Simulation summary

* Ti2W2S5Se3 (Cm): rev-vdW-DF2 formation energy -1.0 eV/atom
* orthorhombic InVO4: DFT-PBEsol (remark: doubtful) hole effective mass (harmonic mean over directions) 1.385 m0